formula & system & theory & remark & harmonic freq. (intensity-weighted avg.) [cm⁻¹] \\
\hline
(101) surface of α-cristobalite SiO$_{2}$ with 4.9 Q³ silanols/nm² & band of the bend of OH bonded to Si (mixed with the Si-O stretch of OH bonded to Si; motion of the slab's own bonds; the lower in wavenumber of 2 such; 4 modes per cell) at the reacting site before the step O-MoOCl3* + NH3 → O-MoOCl2(NH2)* + HCl (earlier: MoOCl4 binds at O-H and loses Cl as HCl), slab model with a cell area of 1.6 nm² & DFT (PBEsol) & such values missed their lab check in r2SCAN+rVV10 & 876 \\